First-principles data

the gas-phase protolysis AlH(CH3)2 + CH3CH2OH → Al(CH3CH2O)(CH3)2 + H2 | ωB97X-D3(BJ) | Al-O distance (new bond in the first product) 1.70 Å | Al-O Mayer bond order (new bond in the first product) 1.14 | Hirshfeld charge on the Al in the first product 0.61 e | H-H distance (new bond in the second product) 0.76 Å | H-H Mayer bond order (new bond in the second product) 1.00